Calculated properties

compound & space group & theory & onset of the high-absorption region (α ≥ 10/μm) [eV] & optical reflectivity at a wavelength of 589 nm [%] & refractive index at 589 nm & Im(ñ) at 589 nm & refractive index at 193 nm & Im(ñ) at 193 nm \\
\hline
In2PbZrO6 & R3 & QSGW & 5.010 & 12.50 & 2.094 & 0.000 & 2.794 & 0.759 \\